{"formula": "NbPd", "sg": "P4/nmm", "xc": "r2SCAN meta-GGA", "mass per unit volume [g/cm^3]": 10.00, "mean nearest-neighbour distance [angstrom]": 2.704, "unit cell dimension a [angstrom]": 3.311, "length of lattice vector c [angstrom]": 6.038, "mean bond length at the Nb site for 14-fold coordination [angstrom]": 2.985}
{"formula": "ordered Al0.5In0.5B2", "sg": "Pmma", "case": "2:2 superlattice", "xc": "DFT (PBEsol)", "mass per unit volume [g/cm^3]": 5.143, "mean nearest-neighbour distance [angstrom]": 2.002, "unit cell dimension a [angstrom]": 3.089, "lattice constant b [angstrom]": 3.591, "length of lattice vector c [angstrom]": 10.77, "mean bond length at the Al site for 12-fold coordination [angstrom]": 2.515}
{"formula": "Heusler NbCo2Al", "xc": "DFT (PBEsol)", "mass per unit volume [g/cm^3]": 7.728, "mean nearest-neighbour distance [angstrom]": 2.551, "unit cell dimension a [angstrom]": 5.890, "mean bond length at the Al site for 8-fold coordination [angstrom]": 2.551, "experimental value": "a = 5.935 Å (298 K)"}
{"formula": "Ca3MgC", "sg": "Pm-3m", "xc": "r2SCAN meta-GGA", "mass per unit volume [g/cm^3]": 1.886, "mean nearest-neighbour distance [angstrom]": 2.797, "unit cell dimension a [angstrom]": 5.165, "mean bond length at the C site for 6-fold coordination [angstrom]": 2.583}
{"formula": "LaFe2Sn2", "sg": "I4/mmm", "xc": "r2SCAN meta-GGA", "mass per unit volume [g/cm^3]": 7.336, "mean nearest-neighbour distance [angstrom]": 2.787, "unit cell dimension a [angstrom]": 4.315, "length of lattice vector c [angstrom]": 11.87, "mean bond length at the Fe site for 8-fold coordination [angstrom]": 2.845}
{"formula": "BaAg2Ga", "sg": "R-3m", "xc": "r2SCAN meta-GGA", "mass per unit volume [g/cm^3]": 6.609, "mean nearest-neighbour distance [angstrom]": 2.879, "unit cell dimension a [angstrom]": 4.627, "length of lattice vector c [angstrom]": 17.18, "mean bond length at the Ag site for 6-fold coordination [angstrom]": 2.785}
{"formula": "TaRuSi", "sg": "P-6m2", "xc": "r2SCAN meta-GGA", "mass per unit volume [g/cm^3]": 11.66, "mean nearest-neighbour distance [angstrom]": 2.554, "unit cell dimension a [angstrom]": 4.191, "length of lattice vector c [angstrom]": 2.902, "mean bond length at the Ta site for 14-fold coordination [angstrom]": 2.833}
{"formula": "BaEuCu2Se2F2", "sg": "P4mm", "case": "1 + 1 superlattice", "xc": "DFT (PBEsol)", "mass per unit volume [g/cm^3]": 6.967, "mean nearest-neighbour distance [angstrom]": 2.495, "unit cell dimension a [angstrom]": 4.064, "length of lattice vector c [angstrom]": 8.837, "mean bond length at the Eu site for 4-fold coordination [angstrom]": 2.468, "mean bond length at the Ba site for 4-fold coordination [angstrom]": 2.605}
{"formula": "KRbCu2C4", "sg": "P4/mmm", "case": "1 + 1 superlattice", "xc": "HSE06 hybrid DFT", "mass per unit volume [g/cm^3]": 2.537, "mean nearest-neighbour distance [angstrom]": 1.887, "unit cell dimension a [angstrom]": 4.449, "length of lattice vector c [angstrom]": 9.910, "mean bond length at the Rb site for 8-fold coordination [angstrom]": 3.207, "mean bond length at the K site for 8-fold coordination [angstrom]": 3.207}
{"formula": "VPt2Ga", "sg": "P63/mmc", "xc": "DFT (PBEsol)", "mass per unit volume [g/cm^3]": 13.85, "mean nearest-neighbour distance [angstrom]": 2.568, "unit cell dimension a [angstrom]": 4.189, "length of lattice vector c [angstrom]": 8.057, "mean bond length at the V site for 14-fold coordination [angstrom]": 2.916}
{"formula": "SrRhNiBiSb", "sg": "Pma2", "case": "2:2 superlattice", "xc": "r2SCAN meta-GGA", "mass per unit volume [g/cm^3]": 8.649, "mean nearest-neighbour distance [angstrom]": 2.753, "unit cell dimension a [angstrom]": 6.412, "lattice constant b [angstrom]": 10.39, "length of lattice vector c [angstrom]": 6.688, "mean bond length at the Sb site for 4-fold coordination [angstrom]": 2.582}
{"formula": "Pt2Al", "sg": "I4/mmm", "xc": "r2SCAN meta-GGA", "mass per unit volume [g/cm^3]": 15.84, "mean nearest-neighbour distance [angstrom]": 2.585, "unit cell dimension a [angstrom]": 2.847, "length of lattice vector c [angstrom]": 10.80, "mean bond length at the Pt site for 14-fold coordination [angstrom]": 2.896}